rhombohedral Al4C3 (R-3m), (11-20) surface, 6.7 Å thin film / PBE+D3(BJ) (remark: doubtful: it includes the strain energy of another functional's geometry) / γ_surf 2.2 J m-2
LiGaSSe (Pmn21), (100) surface, 9.7 Å thin film / PBE (remark: doubtful: it includes the strain energy of another functional's geometry) / γ_surf 0.3 J m-2
RhCo (P-6m2), (11-20) surface, 9.2 Å thin film / PBEsol / γ_surf 2.7 J m-2
ordered PtGe0.5Si0.5 (Pmn21), (100) surface, 3.6 Å thin film / PBE (remark: doubtful: it includes the strain energy of another functional's geometry) / γ_surf 1.0 J m-2
BeZn2S3 (P3m1), (11-20) surface, 3.7 Å film / PBEsol / γ_surf 0.4 J m-2
LiLaBi2 (P4/nmm), (100) surface, 6.8 Å thin film / PBEsol / γ_surf 1.0 J m-2
monoclinic CoGe, (100) surface, 5.7 Å thin film / SevenNet-0 (machine-learned potential) / γ_surf 1.7 J m-2
AuCu3-type LaBi3, (111) surface, 11.6 Å thin film / PBE / γ_surf 0.4 J m-2
RuPb2 (P42/mnm), (100) surface, 6.7 Å film / PET-OMAD-S (machine-learned potential) / γ_surf 0.9 J m-2
TlBiSeTe (R3m), (11-20) surface, 8.7 Å thin film / PET-MAD-S 1.6 (machine-learned potential) / γ_surf 0.3 J m-2
Pd, (110) surface, 11.0 Å thin film / r2SCAN (remark: doubtful: it includes the strain energy of another functional's geometry) / γ_surf 1.8 J m-2 [expt.: Pd (fcc, Fm-3m): mean surface energy = 2.1 J/m²]
δ-TiH2, (111) surface, 7.7 Å thin film / PW91 (remark: doubtful: it includes the strain energy of another functional's geometry) / γ_surf 1.3 J m-2
AlBN2 (P3m1), (11-20) surface, 8.6 Å thin film / PW91 (remark: doubtful: it includes the strain energy of another functional's geometry) / γ_surf 0.9 J m-2
TiNbCN (P4/mmm), (110) surface, 8.7 Å thin film / PBE (remark: doubtful: it includes the strain energy of another functional's geometry) / γ_surf 1.3 J m-2
antifluorite Be2B, (111) surface, 13.2 Å thin film / r²SCAN+D3(BJ) (remark: doubtful: it includes the strain energy of another functional's geometry) / γ_surf 2.3 J m-2
W2Ag (P-3m1), (11-20) surface, 9.3 Å thin film / SevenNet-l3i5 (machine-learned potential) / γ_surf 2.9 J m-2